Computed values

A neutral Ru interstitial in La2RuSi (R3m) (28-atom cell) was studied in DFT (PBEsol) (remark: doubtful: the average over energy may be far from the value at the Fermi level itself, and can even change the other way), where its electronic density of states near the Fermi level (within about 0.4 eV) equals 0.977 states/eV per atom.

Within DFT (PBEsol), the (10-10) face of YRh₄Ga₂Al intermetallic (#166) (3.7 Å slab) is found to have a surface energy per unit area of 1.9 J m-2.

the (010) Na₃Sr₂CaSb₂Bi surface (#38) (20.9 Å slab) was studied in vdW-DF2, where its ionisation energy equals 3.2 eV.

A V_N⁰ center (site 1 of 4) in GaAl₂N₂As (#156) (48-site supercell, all Δμ = 0 relative to the elemental phases) was studied in DFT (PBEsol), where its energy of formation equals 2.2 eV.

Within hybrid DFT (HSE06), a P_S center (site 3 of 3) in Pb₆S₅Se (#47) (1-in-10 replacement) (remark: doubtful: it includes the strain energy of another functional's geometry) is found to have a substitutional energy of 2.1 eV.

Within rVV10, a Te_P center in calcium iridium nickel phosphide (CaIrNiP₂) (#119) (1-in-10 replacement) is found to have an electronic density of states near the Fermi level (within about 0.4 eV) of 0.485 states/eV per atom.

Within optPBE-vdW, the (11-20) face of Sc₄Pd₂NiZn intermetallic (#166) (9.2 Å slab) is found to have a computed band-gap energy of 0.0 eV.

The (10-10) surface of GaAl2As3 (P63mc) (10.4 Å film) was studied in r²SCAN+SOC, where its conduction band minimum below the vacuum level equals 3.9 eV.

The (001) face of cesium barium iodide (Cs₂BaI₄) (#12) (9.3 Å slab) was studied in DFT (r2SCAN), where its ionisation energy equals 5.6 eV.

A (110) film of FeCoAl2 (about 8 Å thick, with Pt for the outermost Co) was studied in DFT (r2SCAN) (remark: doubtful), where its E_vac − E_F equals 4.9 eV.

delafossite CuInO₂ (#166) was studied in hybrid DFT (HSE06), where its G_VRH equals 41.04 GPa, its Young's modulus E in the Hill approximation equals 112.0 GPa, its c11 equals 193.9 GPa, its c12 equals 80.18 GPa, its c13 equals 102.1 GPa and its c33 equals 344.0 GPa.

Within DFT (r2SCAN), Li5ReN4 (Pmmn) is found to have a computed maximum gap around the Fermi energy of 3.254 eV and a computed E_gap (HOMO-LUMO) of 3.254 eV.

Within rVV10, an I_Br⁰ center in Ga₂Te₂BrI (#8) (36-site supercell, all Δμ = 0 relative to the elemental phases) is found to have an energy of formation of 0.3 eV.

Within hybrid DFT (HSE06), a Ti_V center in magnesium vanadium oxide (Mg₃V₂O₈) (#64) (1-in-4 replacement) is found to have a computed maximum gap around the Fermi energy of 3.617 eV, a computed E_gap (HOMO-LUMO) of 0.092 eV, a M_tot per cell of 1 Bohr magnetons and a largest atomic spin magnetic moment of 0.363 Bohr magnetons. As measured, undoped Mg3V2O8 (Cmce) has an optical gap of 3.85 eV (fundamental absorption boundary, optical absorption).

Within hybrid DFT (HSE06), Pt₂NiGa intermetallic (#123) is found to have an electronic density of states near the Fermi level (within about 0.4 eV) of 0.618 states/eV per atom.

Within DFT (PBEsol), the (010) face of potassium strontium ruthenium oxide (KSr₂RuO₅) (#71) (9.1 Å slab) (remark: not the ground state; doubtful) is found to have a surface energy per unit area of 1.0 J m-2.

Ni6In2SnSb (P2) was studied in HSE12, where its electronic density of states near the Fermi level (within about 0.4 eV) equals 0.343 states/eV per atom.

orthorhombic ZnSiN2 (Pna21) was studied in PBE0-1/3, where its computed maximum gap around the Fermi energy equals 6.370 eV and its computed E_gap (HOMO-LUMO) equals 6.370 eV.

Be₅Zn₅S₈Te₂ (#8) was studied in hybrid DFT (HSE06), where its length of lattice vector a equals 26.84 angstrom, its b equals 3.726 angstrom and its lattice parameter c equals 7.505 angstrom.

Within DFT (r2SCAN), the (11-20) face of SrIrZn₂ intermetallic (#166) (4.3 Å slab) is found to have an average nearest-neighbour interatomic distance of 2.582 angstrom, a slab thickness d between the centres of the outermost atoms of 2.702 angstrom and a minimum nearest-neighbour distance of 2.425 angstrom.

Vanadium on the bismuth site in alpha-Bi₂Se₃ (1-in-14 replacement) was studied in r²SCAN+rVV10 (remark: doubtful: the run may have ended in a false, metastable or unconverged electronic or spin state), where its largest atomic spin magnetic moment equals 2.160 Bohr magnetons.

Within DFT (PBEsol), an In_Pb center in LaPdPb intermetallic (#157) (1-in-9 replacement) is found to have an electronic density of states near the Fermi level (within about 0.4 eV) of 0.438 states/eV per atom.

Within DSH, Mg₂Cd₂Te₃Se (#5) is found to have a computed band-gap energy of 2.7 eV.

Within r²SCAN+rVV10, a V_Y⁰ center in yttrium ruthenium cobalt silicide (Y₂RuCoSi₂) (#115) (cell size N_atoms = 24) is found to have an electronic density of states near the Fermi level (within about 0.4 eV) of 0.547 states/eV per atom.

A Cl_S center (next to 3 W) in a sheet of tantalum tungsten tin sulfide (TaW₂SnS₈) (1-in-32 replacement) was studied in hybrid DFT (HSE06), where its substitutional energy equals 0.2 eV.

A sheet of YbOBr (P4/nmm) (2 layers) was studied in HSE06+D3(BJ) (remark: 4f levels left out), where its computed E_g^dir equals 5.744 eV.

LaSn2O6 (I-42m) was studied in DFT (r2SCAN), where its E_form equals -2.1 eV/atom.

Within mBEEF, RhAl₂ intermetallic (#225) is found to have an electronic density of states near the Fermi level (within about 0.4 eV) of 0.433 states/eV per atom.

Within DD-r²SCANH, a Mn_Mg center in NaCl-type MgSe (1-in-27 replacement) (remark: doubtful: the step to a band edge, which was taken from another method's bands, may not hold here) is found to have a computed maximum gap around the Fermi energy of 3.632 eV and a computed E_gap (HOMO-LUMO) of 3.632 eV. Experimentally, undoped MgSe (zinc blende, F-43m) has a band gap of 4.05 eV (300 K).

Within PBEsol+DMFT, S substituting for Se (site 2 of 2) in NaCrSe2 (R3m) (1 in 14) is found to have a largest long-lived d-shell local moment in the paramagnetic state of 3.271 Bohr magnetons and a largest instantaneous d-shell moment m_inst of 3.463 Bohr magnetons.

The (001) face of tungsten tantalum arsenide (WTaAs₃) (#12) (8.0 Å slab) was studied in r²SCAN+SOC (remark: doubtful: it includes the strain energy of another functional's geometry), where its surface energy per unit area equals 1.2 J m-2.

Within DFT (PBEsol), a Fe_Pt center in Ca₃PtZn₃ intermetallic (#2) (1-in-4 replacement) is found to have an electronic density of states near the Fermi level (within about 0.4 eV) of 0.681 states/eV per atom, a spin polarization P close to the Fermi level of -11.64 %, a M_tot per cell of 1.637 Bohr magnetons and a largest atomic spin magnetic moment of 2.058 Bohr magnetons.